DFT results

Crystal	System	Method	Remark	Electronic contribution to the mean static polarizability [Å3]
gaseous WEtCl5	name: pentachloro(ethyl)tungsten	ωB97M-V without VV10//ωB97X-D3(BJ)	not checked against measurements	22.6